We ran HSE06 on Ca2CuInO3S [P4/nmm] and found that its calculated minimum direct band gap is 1.974 eV and its median optical transition energy is 7.996 eV.
When ScGe2SbTe5 [P3m1] (P = 3 GPa) is calculated with GW (G0W0 from HSE06) (remark: doubtful), the calculated minimum direct band gap is 0.418 eV.
When Pt8SeS7 [P1] (-0.8% uniaxial strain along [010]) is calculated with HSE06, the calculated minimum direct band gap is 1.272 eV, the strain energy Es is 0.526 meV atom⁻¹ and the stress along the uniaxial loading direction (positive for tension) is -1.176 GPa.
When c-TiS2 (ε_[001] = -1.6%, uniaxial) is calculated with HSE06, the calculated minimum direct band gap is 0.201 eV.
When YbIn2O4 [C2/m] (+4.5% [0001]/[1-100] shear strain) is calculated with HSE06 (remark: 4f levels left out), the calculated minimum direct band gap is 1.937 eV.
When VNO5 [P4/nmm] is calculated with HSE06+D3, the calculated minimum direct band gap is 3.176 eV and the median optical transition energy is 7.887 eV.
We ran LDA on Pb2Hf2ZrO8 [C2/m] and found that its calculated minimum direct band gap is 3.449 eV.
We ran HSE06 on Al6Si5 [R-3c] (P = 5 GPa) (remark: doubtful: two programs disagree under PBEsol) and found that its calculated minimum direct band gap is 1.536 eV.
We ran MS2 on GaAl5P5As [P3m1] (-3.6% (0001) biaxial strain, out-of-plane dimension fixed) and found that its calculated minimum direct band gap is 2.384 eV.
We ran PBEsol+D3(BJ) on GeBr4 [C2/c] and found that its calculated minimum direct band gap is 3.123 eV.
We ran HSE06@PBE on HfZrO4 [P-4m2] and found that its calculated minimum direct band gap is 6.405 eV.
When NaBe4As3 [R-3m] is calculated with SCAN, the calculated minimum direct band gap is 1.895 eV.
We ran HSE06+D3 on WMo2Se6 [P-6m2] (+3% biaxial strain in the (0001) plane, other dimensions held) and found that its calculated minimum direct band gap is 1.450 eV, its harmonic average of the effective mass of holes over crystal directions is 0.884 mₑ, its strain energy Es is 25.65 meV atom⁻¹ and its direction-averaged in-plane stress σip (positive for tension) is 6.353 GPa.
In experiments on GaAs0.75Sb0.25 (alloy, F-43m), the band gap is 1.08 eV (film, 300 K, photoemission). We ran HSE06 on Ga4As3Sb [P-43m] and found that its calculated minimum direct band gap is 0.781 eV.
Measurements on unstrained CdS (wurtzite, P63mc) find a band gap of 2.42 eV (at Γ). When CdS [R3m] (ε_[1-100] = -3%, uniaxial) is calculated with PBEsol, the calculated minimum direct band gap is 0.984 eV.
We ran DD-r2SCANH on KMgIrCl6 [P312] and found that its calculated minimum direct band gap is 5.651 eV and its median optical transition energy is 12.65 eV.